formula; case; method; remark; result
H-terminated 4H-SiC(0001) (one H per surface Si atom); etch step (*C)3Si• + CH3Cl(g) → (*C)3SiCl + CH3(g) (the dangling bond taking Cl from CH3Cl), cell area 0.98 nm²; transition-state theory on r²SCAN+rVV10; "this method missed its lab check on barriers; on the hexagonally stacked one of this polytype's two terraces; semilocal DFT tends to lower or remove radicals' barriers"; "log10 of the rate of crossing the barrier in s⁻¹ (from the gas at 1 Torr, per free site, 25 °C) 4.6; log10 of the rate of crossing the barrier in s⁻¹ (from the gas at 1 Torr, per free site, 250 °C) 4.1; log10 of the rate of crossing the barrier in s⁻¹ (from the gas at 1 Torr, per free site, 600 °C) 4.0; log10 of the rate constant of crossing the barrier in s⁻¹ (from the adsorbed state, 25 °C) 10.9; log10 of the rate constant of crossing the barrier in s⁻¹ (from the adsorbed state, 250 °C) 11.3"
Mo(acac)3 adsorbed on O-precovered Mo(110) (6.8 O/nm²); 1.75 nm² cell, acac: acetylacetonate; rev-vdW-DF2; this method missed its lab check on clean surfaces; "adsorption energy (negative if bound) -5.13 eV; change in adsorption energy from the clean surface (positive if weaker) 1.70 eV"
(-111)-oriented monoclinic HfO2 after surface hydroxylation (2.3 × 10¹⁴ terminal and 2.3 × 10¹⁴ bridging OH groups/cm²); "surface Hf atom (bonded to 6 O, and to C of the adsorbate; 1.6 Å below the adsorbate-free surface's top heavy atom) beside the adsorbed product of the step Ni(CO)4 → Ni(CO)3* + CO, coverage = 0.76/nm2"; r²SCAN ΔSCF on r²SCAN+rVV10 geometries; "its lab check passed, but had no case like this; the product may have lower forms; less sure, as electrons probably drifted into a level that the hole pulls down; less sure for a transition metal in a compound"; "core-level Hf 4f7/2 binding-energy shift (relative to the substrate's own line) 0.15 eV; final-state (screening) part of the Hf 4f7/2 shift (relative to the substrate's own line) -0.01 eV"
extra Sr atom in OSG (SiCOH) with a CH3:Si ratio of 1:3; q = +1, EF = Eg/2 above the VBM, average of the lowest-energy sites of all cells; PBEsol on r²SCAN geometries; "not checked against measurements; the glass is a bond-switching model"; "solution energy (against bulk Sr) -0.44 eV; solution energy (against a free Sr atom) -2.25 eV"